First-principles data

Within GGA-PBEsol, P-doped Ir(111)/bcc Ta(110) coincidence interface (one solute atom per 0.77 nm², matched at 6:5 surface cells, rotated by 19.5°, Ta strained by 0.8% and -1.3%) (remark: not checked against measurements; an idealized interface, with no sites tried inside the Ta) is found to have a segregation energy from a substitutional site in bulk Ir (negative if bound) (most stable site) of -1.30 eV. Si at the Σ3 (111)[1-10] symmetric tilt grain boundary in fcc Ir (one solute atom per 0.77 nm²) was studied in GGA-PBEsol (remark: the same calculation in r2SCAN missed its lab check), where its segregation energy from a substitutional site in bulk Ir (negative if bound) (most stable site) equals -0.12 eV. Within r²SCAN, phosphorus at the coincidence-lattice interface of iridium (111) with the nitrogen-terminated (111) face of TiN (most stable interstitial site, one solute atom per 1.02 nm², matched at 16:13 surface cells, rotated by 13.9°, TiN strained by 0.8% and 0.8%) (remark: not checked against measurements; an idealized interface, with no sites tried inside the TiN) is found to have a segregation energy from a substitutional site in bulk Ir (negative if bound) of -2.58 eV. Th segregant at the O-terminated Ir(111)/SiO2(0001) coincidence interface (SiO2 as α-quartz) (substituting for Ir 0.4 Å from the interface plane, towards the SiO2, one solute atom per 0.83 nm², matched at 13:4 surface cells, rotated by 13.9°, SiO2 strained by -0.4% and -0.4%) was studied in r²SCAN (remark: not checked against measurements; an idealized interface, with no sites tried inside the SiO2; the partner has distorted; the solute relaxes over 1 Å off that site), where its segregation energy from a substitutional site in bulk Ir (negative if bound) equals -7.65 eV. Within r²SCAN, F at the coincidence heterointerface of Ir(111) on Si-terminated 3C-SiC(111) (substituting on the most compressed Ir site, one solute atom per 0.77 nm², matched at 4:3 surface cells, rotated by 30°, SiC strained by 1.9% and 1.9%) (remark: not checked against measurements; an idealized interface, with no sites tried inside the SiC) is found to have a segregation energy from a substitutional site in bulk Ir (negative if bound) of -0.37 eV. Si dopant at the coincidence-site-lattice interface between Ir(111) and two stacked graphene sheets (one solute atom per 0.83 nm², matched at 13:16 surface cells, rotated by 13.9°, graphene strained by -0.5% and -0.5%) was studied in r²SCAN+rVV10 (remark: not checked against measurements; an idealized interface, with no sites tried inside the graphene), where its segregation energy from a substitutional site in bulk Ir (negative if bound) (most stable site) equals -0.88 eV. Within r²SCAN, S-segregated Ir(111)/Ti(0001) coincidence interface (substituting on the most open Ir site, one solute atom per 1.02 nm², matched at 16:13 surface cells, rotated by 13.9°, Ti strained by 2.7% and 2.7%) (remark: not checked against measurements; an idealized interface, with no sites tried inside the Ti; the interface's composition is only metastable; a lower structure may exist; a lower, rearranged form isn't counted; the solute relaxes over 1 Å off that site) is found to have a segregation energy from a substitutional site in bulk Ir (negative if bound) of -1.09 eV.